Simulation summary

| Formula | Case | Functional | Remark | Result |
|---|---|---|---|---|
| 2H-WSe$_{2}$ (space group P63/mmc) with P replacing 2.08% of the Se atoms (6.7×10²⁰ cm⁻³) | periodically doped bulk layered solid, neutral dopants, cell held at the pristine r2SCAN+rVV10 size and shape, no spin-orbit interaction | LAK on r2SCAN+rVV10 geometries | not checked against measurements | doping-induced shift of the lowest VBM-derived level -0.612 eV; Bloch spectral weight of the lowest level of the split VBM 9 %; energy shift upon doping of the second-lowest component of the split valence band maximum 0.123 eV; spectral weight (SW) of the second lowest of the levels split from the top of the valence band 90 % |
| 2H-MoSe$_{2}$ (space group P63/mmc) with Fe replacing 4.17% of the Mo atoms (6.7×10²⁰ cm⁻³) | bulk vdW solid, neutral dopant array, undoped-host lattice parameters from r2SCAN+rVV10, site point group mm2, SOC off | TASK on r2SCAN+rVV10 geometries | not checked against measurements; another form is close in energy, and other methods may prefer it | change in energy with doping of the lowest level split from the top of the valence band, for majority spin -0.301 eV; spectral wt. (lowest VB-edge sublevel, maj. spin) 34 %; ΔE$_{VBM}$ (doped − undoped, 2nd-lowest sublevel, maj. spin) 0.091 eV; spectral weight of the second-lowest majority-spin level derived from the valence-band edge 58 % |
| 2H-MoS$_{2}$ (space group P63/mmc) with Hf replacing 4.17% of the Mo atoms (7.7×10²⁰ cm⁻³) | periodically doped bulk layered solid, neutral dopants, cell held at the pristine r2SCAN+rVV10 size and shape, no spin-orbit interaction | r2SCAN on r2SCAN+rVV10 geometries | not checked against measurements; its carriers just fill a band of the ordered array, and might be free in a random alloy | doping-induced shift of the lowest VBM-derived level -0.699 eV; Bloch spectral weight of the lowest level of the split VBM 9 %; energy shift upon doping of the second-lowest component of the split valence band maximum 0.117 eV; spectral weight (SW) of the second lowest of the levels split from the top of the valence band 88 % |
| 3C-SiC (F-43m) containing 3.0×10²¹ cm⁻³ of substitutional Tl_Si (6.25% of the Si sublattice) | regularly spaced neutral dopants, constrained to the pristine r2SCAN cell, no SO coupling | HSE06 on r2SCAN geometries | not checked against measurements; its carriers are neither clearly free nor bound; the valence band edge is ill-defined | doping-induced shift of the lowest VBM-derived level -0.599 eV; Bloch spectral weight of the lowest level of the split VBM 35 %; energy shift upon doping of the second-lowest component of the split valence band maximum 0.442 eV; spectral weight (SW) of the second lowest of the levels split from the top of the valence band 55 % |
| hexagonal ZnO (P63mc) with Ge substituting for 6.25% of the Zn atoms (2.6×10²¹ cm⁻³) | supercell with periodic neutral dopants, lattice constants from r2SCAN for the undoped host, m site, no spin-orbit | HSE06 on r2SCAN geometries | not checked against measurements | doping-induced shift of the lowest VBM-derived level -0.164 eV; Bloch spectral weight of the lowest level of the split VBM 22 %; energy shift upon doping of the second-lowest component of the split valence band maximum -0.039 eV; spectral weight (SW) of the second lowest of the levels split from the top of the valence band 36 %; doping-induced shift of the third-lowest level into which the valence band edge splits 0.019 eV; SW of the third-lowest valence-band-edge sublevel 9 % |
| BAs (space group F-43m) doped with Zn to 2.3×10²¹ cm⁻³ (6.25% substitution of B) | regularly spaced neutral dopants, constrained to the pristine r2SCAN cell, no SO coupling | TASK on r2SCAN geometries | not checked against measurements | doping-induced shift of the lowest VBM-derived level -1.446 eV; Bloch spectral weight of the lowest level of the split VBM 12 %; energy shift upon doping of the second-lowest component of the split valence band maximum 0.398 eV; spectral weight (SW) of the second lowest of the levels split from the top of the valence band 84 % |
| 2H-WS$_{2}$ (space group P63/mmc) with Os replacing 4.17% of the W atoms (7.7×10²⁰ cm⁻³) | bulk vdW solid, neutral dopant array, undoped-host lattice parameters from r2SCAN+rVV10, site point group mm2, SOC off | HSE06 on r2SCAN+rVV10 geometries | not checked against measurements; the valence band edge is ill-defined | doping-induced shift of the lowest VBM-derived level -0.150 eV; Bloch spectral weight of the lowest level of the split VBM 70 %; energy shift upon doping of the second-lowest component of the split valence band maximum 0.182 eV; spectral weight (SW) of the second lowest of the levels split from the top of the valence band 26 % |